Calculations on Ni$_{2}$CuAl$_{3}$ (No. 164) with LDA yield a formation energy of -0.6 eV per atom.
Calculations on ZrTaW2Si2 (Fmm2) with revTPSS (remark: doubtful: it includes the strain energy of another functional's geometry) yield a formation energy of -0.4 eV per atom.